r²SCAN gives Na2AuBi [P63/mmc] a density of 7.06 g/cc, a formation energy with respect to competing phases of 43 meV atom⁻¹, a cohesive energy of 2.37 eV per atom and a D(EF) of 0.05 per eV per atom.
PBE predicts that CrSi2 [No. 15] has a density of 5.03 g/cc, a formation energy with respect to competing phases of 11 meV atom⁻¹, a cohesive energy of 4.77 eV per atom and a D(EF) of 0.04 per eV per atom. Measurements on CrSi2 (P6222) find a density of 4.94 g/cm³.
r2SCAN+rVV10 gives KAlSiO4 [R-3m] a density of 2.56 g/cc, a formation energy with respect to competing phases of 17 meV atom⁻¹ and a cohesive energy of 6.02 eV per atom. In the lab, KAlSiO4 (kaliophilite) shows a density of 2.61 g/cm³ (printed as specific gravity).
PBE predicts that KCrI4 [R-3] has a density of 4.16 g/cc, a formation energy with respect to competing phases of 146 meV atom⁻¹, a cohesive energy of 2.35 eV per atom and a D(EF) of 0.50 per eV per atom.
r2SCAN+rVV10 predicts that scheelite-type NaIO4 has a density of 4.38 g/cc, a formation energy with respect to competing phases of 107 meV atom⁻¹ and a cohesive energy of 3.08 eV per atom. Measurements on it find a density of 4.174 g/cm³ (H0_4, tetragonal).
r²SCAN predicts that ScPO4 [No. 181] has a density of 3.09 g/cc and a cohesive energy of 6.19 eV per atom. In the lab, ScPO4 (tetragonal, I41/amd) shows a density of 3.7 g/cm³.
r²SCAN predicts that YCo2Si5 [No. 99] has a density of 5.03 g/cc, a cohesive energy of 5.07 eV per atom and a D(EF) of 0.238 per eV per atom.
r2SCAN+rVV10 predicts that RbNi2Te2 [No. 139] has a density of 6.21 g/cc, a formation energy with respect to competing phases of 33 meV atom⁻¹, a cohesive energy of 3.60 eV per atom and a D(EF) of 0.33 per eV per atom.
r2SCAN+rVV10 gives CaAgP [No. 189] a density of 5.05 g/cc, a formation energy with respect to competing phases of -23 meV atom⁻¹, a cohesive energy of 3.86 eV per atom and a D(EF) of 0.00 per eV per atom.
r²SCAN gives MgSb2O6 [No. 136] a density of 5.99 g/cc, a formation energy with respect to competing phases of -145 meV atom⁻¹ and a cohesive energy of 4.60 eV per atom. When MgSb2O6 (P42/mnm) is measured, the density is 5.7 g/cm³ (bystromite, natural mineral).
r²SCAN predicts that YIrBe [No. 62] has a density of 9.56 g/cc, a cohesive energy of 5.70 eV per atom and a D(EF) of 0.55 per eV per atom.
r²SCAN gives CoPdO4 [No. 10] a density of 6.72 g/cc, a formation energy with respect to competing phases of 42 meV atom⁻¹, a cohesive energy of 4.10 eV per atom and a D(EF) of 0.39 per eV per atom.